Simulation summary

Calculations on a neutral Y self-interstitial in triclinic Y$_{8}$GaAl$_{2}$ (space group P$\bar{1}$, triclinic) (33-atom supercell) with mBEEF yield a density of states within about 0.4 eV of the Fermi energy of 0.882 states/eV per atom. Calculations on a neutral Ba-on-La antisite defect (site 1 of 2) in tetragonal BaLa$_{5}$S$_{8}$ (space group I$\bar{4}$, tetragonal) (28-atom supercell) with DFT (PBEsol) yield a density of states within about 0.4 eV of the Fermi energy of 0.515 states/eV per atom. With BEEF-vdW, we obtain for rhombohedral InSbS$_{2}$ (space group R$\bar{3}$m, rhombohedral) a density of states within about 0.4 eV of the Fermi energy of 0.174 states/eV per atom. Calculations on substitutional P on the O site (next to 2 Ru) in tetragonal Ca$_{2}$Ru$_{2}$O$_{7}$ (space group I4$_{1}$/amd, tetragonal) (site fraction 1/28) with MS1 yield a density of states within about 0.4 eV of the Fermi energy of 0.586 states/eV per atom. Calculations on substitutional O on the N site (next to 5 Sc and 1 Ti) in orthorhombic Sc$_{3}$TiN$_{4}$ (space group Cmmm, orthorhombic) (site fraction 1/16) with r2SCAN meta-GGA yield a density of states within about 0.4 eV of the Fermi energy of 0.216 states/eV per atom. With WC, we obtain for trigonal TaTi$_{2}$C$_{2}$Si (space group P$\bar{3}$m1, trigonal) a density of states within about 0.4 eV of the Fermi energy of 0.284 states/eV per atom. With HISS, we obtain for Al substituting for In in Sc3Pd2In3 (space group P-62m) (1 in 9) a density of states within about 0.4 eV of the Fermi energy of 0.440 states/eV per atom. Calculations on monoclinic ordered Sn$_{0.25}$Ge$_{0.625}$Si$_{0.125}$ (space group Cm, monoclinic) with HISS yield a density of states within about 0.4 eV of the Fermi energy of 0.020 states/eV per atom. With HSE12, we obtain for Sb substituting for Se (site 9 of 9) in Ta4MoSSe9 (space group Cm) (1 in 27) a density of states within about 0.4 eV of the Fermi energy of 0.505 states/eV per atom. With optB88-vdW, we obtain for a neutral interstitial B atom in hexagonal CuIn (space group P6$_{3}$/mmc, hexagonal) (24-atom supercell) (remark: doubtful) a density of states within about 0.4 eV of the Fermi energy of 0.337 states/eV per atom. With vdW-DF2, we obtain for Mn substituting for Co in Fe2CoGe (space group F-43m) (1 in 8) (remark: doubtful) a density of states within about 0.4 eV of the Fermi energy of 0.737 states/eV per atom, a DOS spin polarization near E$_{F}$ of -1.09 %, a M$_{tot}$ per cell of 37.93 μ_B and a maximum site-projected spin moment of 2.620 μ_B. With rev-vdW-DF2, we obtain for rhombohedral TiCr$_{3}$Te$_{8}$ (space group R$\bar{3}$m, rhombohedral) a density of states within about 0.4 eV of the Fermi energy of 0.517 states/eV per atom and a maximum site-projected spin moment of 2.636 μ_B. With HSE06 hybrid DFT, we obtain for orthorhombic Ta$_{5}$AlSi$_{2}$ (space group Fmmm, orthorhombic) a density of states within about 0.4 eV of the Fermi energy of 0.205 states/eV per atom. Calculations on orthorhombic Pt$_{4}$NiCu$_{11}$ (space group Fmmm, orthorhombic) with r2SCAN meta-GGA yield a density of states within about 0.4 eV of the Fermi energy of 0.607 states/eV per atom. With r2SCAN meta-GGA, we obtain for substitutional Pb on the Cu site in cubic Cu$_{3}$AsS$_{4}$ (space group P$\bar{4}$3m, cubic) (site fraction 1/12) a density of states within about 0.4 eV of the Fermi energy of 0.373 states/eV per atom. With HSE06 hybrid DFT, we obtain for substitutional Pb on the Ni site in tetragonal HfNi$_{2}$Si$_{2}$ (space group I4/mmm, tetragonal) (x_Pb = 25%) a density of states within about 0.4 eV of the Fermi energy of 0.258 states/eV per atom. Calculations on a neutral Ni vacancy (site 4 of 4) in TiMoNi4Si9 (space group Cm) (45-atom cell) with DFT (PBEsol) yield a density of states within about 0.4 eV of the Fermi energy of 0.427 states/eV per atom. With rVV10, we obtain for tetragonal Ti$_{2}$Nb$_{2}$MoNi (space group P4mm, tetragonal) a density of states within about 0.4 eV of the Fermi energy of 1.107 states/eV per atom. Calculations on substitutional Au on the Ni site (site 2 of 3) in tetragonal Y$_{2}$Ni$_{4}$Ge$_{3}$Si (space group P$\bar{4}$m2, tetragonal) (site fraction 1/16) with DFT (PBEsol) yield a density of states within about 0.4 eV of the Fermi energy of 0.508 states/eV per atom. With HISS, we obtain for a neutral Al vacancy defect in rhombohedral PdNi$_{3}$Ga$_{3}$Al (space group R3, rhombohedral) (32-atom supercell) a density of states within about 0.4 eV of the Fermi energy of 0.323 states/eV per atom. With r2SCAN meta-GGA, we obtain for Si substituting for C (next to 2 Cr, 3 Ta and 1 Ti) in Ti2CrTa3C6 (space group P-1) (1 in 12) a density of states within about 0.4 eV of the Fermi energy of 0.295 states/eV per atom, a M$_{tot}$ per cell of 0.005 μ_B and a maximum site-projected spin moment of 0.006 μ_B. Calculations on substitutional La on the Sr site in hexagonal SrRhAs (space group P6$_{3}$/mmc, hexagonal) (site fraction 1/8) with HSE06 hybrid DFT yield a density of states within about 0.4 eV of the Fermi energy of 0.615 states/eV per atom. With r2SCAN meta-GGA, we obtain for a neutral La vacancy in La2AlSi2 (space group P4/mbm) (30-atom cell) a density of states within about 0.4 eV of the Fermi energy of 0.394 states/eV per atom. With HISS, we obtain for a neutral Ta vacancy defect in rhombohedral Mg$_{3}$TiTa$_{3}$N$_{8}$ (space group R$\bar{3}$m, rhombohedral) (30-atom supercell) a density of states within about 0.4 eV of the Fermi energy of 0.103 states/eV per atom. With DFT (PBEsol), we obtain for a neutral interstitial H atom in tetragonal Sc$_{2}$TiZnN (space group P4/mmm, tetragonal) (30-atom supercell) a density of states within about 0.4 eV of the Fermi energy of 0.543 states/eV per atom. With r2SCAN meta-GGA, we obtain for cubic Cu$_{3}$S$_{2}$Cl$_{2}$ (space group I2$_{1}$3, cubic) a density of states within about 0.4 eV of the Fermi energy of 0.816 states/eV per atom. Calculations on trigonal RuPd$_{2}$O$_{6}$ (space group P$\bar{3}$1m, trigonal) with optB88-vdW yield a density of states within about 0.4 eV of the Fermi energy of 0.498 states/eV per atom, a DOS spin polarization near E$_{F}$ of -59.53 % and a maximum site-projected spin moment of 1.252 μ_B. Calculations on rhombohedral Nb$_{2}$V$_{3}$Fe (space group R$\bar{3}$m, rhombohedral) with HSE06 hybrid DFT yield a density of states within about 0.4 eV of the Fermi energy of 0.521 states/eV per atom. Calculations on substitutional Ti on the Ga site in full-Heusler Co$_{2}$MnGa (site fraction 1/8) with N12 yield a density of states within about 0.4 eV of the Fermi energy of 0.611 states/eV per atom, a DOS spin polarization near E$_{F}$ of 63.06 %, a M$_{tot}$ per cell of 33.06 μ_B and a maximum site-projected spin moment of 2.726 μ_B. With HSE12, we obtain for monoclinic AgSnSiSe$_{4}$ (space group C2, monoclinic) a density of states within about 0.4 eV of the Fermi energy of 0.348 states/eV per atom. With HSE06 hybrid DFT, we obtain for a neutral interstitial N atom in orthorhombic Ag$_{14}$GaGe (space group Amm2, orthorhombic) (32-atom supercell) a density of states within about 0.4 eV of the Fermi energy of 0.230 states/eV per atom. Calculations on substitutional Sb on the Ta site in D022 tantalum trialuminide (site fraction 1/9) with DFT-LDA yield a density of states within about 0.4 eV of the Fermi energy of 0.335 states/eV per atom.